Calculated properties

Crystal & Case & Theory & Remark & Result \\
\hline
a 6-atom Ti cluster on Ta(110) & lowest flat-lying form & r²SCAN+rVV10 & - & shortest Ti-Ti bond length in the cluster 2.84 Å; closest contact with a surface Ta atom 2.58 Å; Q$_{Bader}$ of the cluster 2.72 e; Hirshfeld-partitioned net spin moment on the supported cluster 0.6 μB; cluster–support adhesion energy, E$_{adh}$ (gas-phase cluster fixed in the adsorbed geometry as reference, positive for binding) 20.82 eV \\
Ti_5 on the α-cristobalite SiO$_2$(101) surface, surface F concentration 4.9 nm⁻² & lowest-energy 3D or upright configuration & r²SCAN+rVV10 & - & shortest Ti-Ti bond length in the cluster 2.48 Å; closest contact with a surface F atom 2.04 Å; Q$_{Bader}$ of the cluster 1.68 e; Hirshfeld-partitioned net spin moment on the supported cluster 2.0 μB; cluster–support adhesion energy, E$_{adh}$ (gas-phase cluster fixed in the adsorbed geometry as reference, positive for binding) 3.06 eV \\
Ti_2 cluster adsorbed on Ti(0001) & most stable flat-lying geometry & DFT-PBEsol & includes a change of the slab's own moment; the program warned about an electronic state; the slab's magnetism may be an artefact & shortest Ti-Ti bond length in the cluster 2.69 Å; closest contact with a surface Ti atom 2.48 Å; Hirshfeld-partitioned net spin moment on the supported cluster 1.1 μB; cluster–support adhesion energy, E$_{adh}$ (gas-phase cluster fixed in the adsorbed geometry as reference, positive for binding) 7.99 eV \\
Ti4 cluster adsorbed on clean TiC(100) & most stable flat-lying geometry & r²SCAN+rVV10 & - & shortest Ti-Ti bond length in the cluster 2.62 Å; closest contact with a surface C atom 2.06 Å; Q$_{Bader}$ of the cluster 3.09 e; Hirshfeld-partitioned net spin moment on the supported cluster 1.7 μB; cluster–support adhesion energy, E$_{adh}$ (gas-phase cluster fixed in the adsorbed geometry as reference, positive for binding) 11.06 eV \\